DFT results

formula; system; functional; remark; effective screening length λ_eff [Å]
a shorted capacitor of polar (Pca21) Hf0.5Zr0.5O2 (001) between Ti-ended TiN(111) electrodes; 8 cation planes thick, ordered alloy, rock-salt TiN strained to fit the film, abrupt single-domain model, polarization counted from cubic fluorite, with 1/6 O removed for each outermost cation at its top interface, at the bottom electrode; r²SCAN+rVV10; "this method missed its lab check; a band edge is near the Fermi level in r2SCAN+rVV10, so carriers may spill into the film; includes any change in the interface's bonding"; 0.042
TiN/o-ZrO2/TiN stack in short circuit ((001)-oriented Pca2_1 film, Ti-terminated (111) electrodes); 8 cation planes thick, rock-salt TiN strained to fit the film, abrupt single-domain model, polarization counted from cubic fluorite, with 1/2 O removed and 1/2 N added for each outermost cation at its top interface, at the bottom electrode; r²SCAN+rVV10; "this method missed its lab check; a band edge is near the Fermi level in r2SCAN+rVV10, so carriers may spill into the film; includes any change in the interface's bonding"; 0.063